Computed values

- GaPtNb in F-43m: PBEsol mean atomic volume 18.0 Å3/atom
- ordered In₀.₂Ga₀.₄Al₀.₄As in I-4m2: HSE06 (remark: without LO-TO splitting) highest-frequency Γ mode without LO–TO splitting 385 cm^-1